r²SCAN gives rhombohedral Al2 In2 N7 Sc3 (R3m) a mean electron effective mass of 0.50 electron masses. LDA predicts that tetragonal H4 Pd1 Sr2 (I4/mmm) (remark: doubtful) has a mean electron effective mass of 0.43 electron masses. r²SCAN gives PbSbSe2I (C2/m) a mean electron effective mass of 0.30 electron masses. r²SCAN predicts that triclinic B3 Cs1 S5 (P1) (uniaxial strain ε = -3% along [100]) has a mean electron effective mass of 1.07 electron masses. HSE06 predicts that hexagonal zinc selenide has a mean electron effective mass of 0.13 electron masses. In experiments on ZnSe (F-43m), the electron mass is 0.145 m_e (single crystal, polaron mass, cyclotron resonance). HSE12s predicts that trigonal Ca1 Cu2 Te2 (P-3m1) has a mean electron effective mass of 0.38 electron masses. HSE06+D3 gives monoclinic C38H22 (P21/c) a mean electron effective mass of 3.10 electron masses. rev-vdW-DF2 gives monoclinic H3 I1 Li1 N1 (P21) a mean electron effective mass of 0.38 electron masses. MN12-SX predicts that chalcopyrite AgGaS2 (I-42d) has a mean electron effective mass of 0.20 electron masses. rev-vdW-DF2 gives rhombohedral As6 Ga7 P1 (R3m) (constrained to the Al7PAs6 lattice) a mean electron effective mass of 0.03 electron masses. LDA predicts that cubic SrO (strontium oxide) (Pm-3m) (under 15 GPa) has a mean electron effective mass of 0.44 electron masses. When SrO (Fm-3m) at ambient pressure is measured, the electron mass is 0.77 m_e (polaron, Hall mobility). PBEsol+D3 predicts that triclinic In2 S5 Sn1 (P1) has a mean electron effective mass of 0.30 electron masses. r2SCAN-L gives tetragonal Cd4 S1 Se2 Te1 (I-42m) a mean electron effective mass of 0.10 electron masses. PBEsol predicts that monoclinic Mg2 N3 Ta1 (C2/c) (uniaxial strain ε = -0.75% along [010]) has a mean electron effective mass of 0.57 electron masses. LDA predicts that triclinic C10H15N3S8 (P1) has a mean electron effective mass of 2.95 electron masses. PBEsol gives hexagonal Cs1 S2 Sc1 (P63/mmc) a mean electron effective mass of 0.52 electron masses. OFR2 predicts that Li2AgAsI6 (R-3) (remark: doubtful) has a mean electron effective mass of 0.50 electron masses. HSE06 gives orthorhombic HfO2 (hafnium oxide) (Pbcn) (uniaxial strain ε = -1.5% along [001]) a mean electron effective mass of 0.94 electron masses. LDA predicts that cubic F6 Hg1 Rb2 Zn1 (Fm-3m) has a mean electron effective mass of 0.41 electron masses. SOGGA gives triclinic C4H5N3O2 (P1) (uniaxial strain ε = -1% along [010]) (remark: doubtful) a mean electron effective mass of 2.84 electron masses. optPBE-vdW predicts that monoclinic Au2 Ga1 La1 O4 (C2/m) has a mean electron effective mass of 0.33 electron masses. vdW-DF3-opt2 predicts that rhombohedral Sc1 Se3 Si1 (R-3) has a mean electron effective mass of 0.98 electron masses. HLE17 gives rhombohedral Ag2 Al1 Cl6 Na1 (R3) (under 6 GPa) a mean electron effective mass of 0.42 electron masses. HSE06 predicts that monoclinic C6H16I2N2Pd (C2/c) (under 1 GPa) has a mean electron effective mass of 1.06 electron masses.